Computed values

With LDA, we obtain for r-BN (R3m) (+2% biaxial strain in the (0001) plane, other dimensions held) an energy relative to the unstrained cell of 22.29 meV/atom and a mean in-plane stress, positive in tension of 21.30 GPa.
With LDA, we obtain for ZrSn2S5Se (P3m1) (-0.8% biaxial strain in the (0001) plane) an energy relative to the unstrained cell of 1.433 meV/atom and a mean in-plane stress, positive in tension of -1.332 GPa.
With r2SCAN, we obtain for monoclinic Cu2SiS3 (+3.6% shear strain between [010] and [100]) an energy relative to the unstrained cell of 3.026 meV/atom and a shear stress of 1.541 GPa.
With r2SCAN+SOC, we obtain for CsYSnCl6 (cesium yttrium tin chloride) (P312) (-1.5% biaxial strain in the (0001) plane) an energy relative to the unstrained cell of 1.339 meV/atom and a mean in-plane stress, positive in tension of -0.376 GPa.
Calculations on SrSn4Se5 (strontium tin selenide) (Immm) (-3% uniaxial strain along [010], other dimensions held) with r2SCAN yield an energy relative to the unstrained cell of 11.52 meV/atom and a uniaxial stress, positive in tension of -4.646 GPa.
Calculations on Y2IrSi (yttrium iridium silicide) (Amm2) (+2% uniaxial strain along [001], other dimensions held) with PET-OMat-S (machine-learned potential) yield an energy relative to the unstrained cell of 3.317 meV/atom and a uniaxial stress, positive in tension of 2.362 GPa.
Calculations on 2H-AgAlO2 (+0.75% biaxial strain in the (11-20) plane) with r2SCAN yield an energy relative to the unstrained cell of 1.671 meV/atom and a mean in-plane stress, positive in tension of 3.192 GPa.
With r2SCAN, we obtain for 9R-BaRuO3 (R-3m) (-3.6% uniaxial strain along [11-20], other dimensions held) an energy relative to the unstrained cell of 11.77 meV/atom and a uniaxial stress, positive in tension of -7.938 GPa.
Calculations on rock-salt AlN (-1% biaxial strain in the (110) plane) with MEAM (force field) yield an energy relative to the unstrained cell of 3.727 meV/atom and a mean in-plane stress, positive in tension of -7.157 GPa.
Calculations on Ge3Si7 (R3m) (+1.5% biaxial strain in the (0001) plane) with LDA yield an energy relative to the unstrained cell of 5.826 meV/atom and a mean in-plane stress, positive in tension of 2.929 GPa.
With AM05, we obtain for Na2PbSnCl6 (sodium lead tin chloride) (R3) (-2% uniaxial strain along [0001]) an energy relative to the unstrained cell of 0.642 meV/atom and a uniaxial stress, positive in tension of -0.285 GPa.
With PET-OMat-S (machine-learned potential), we obtain for MgTe (F-43m) (-0.8% biaxial strain in the (001) plane) an energy relative to the unstrained cell of 0.318 meV/atom and a mean in-plane stress, positive in tension of -0.201 GPa.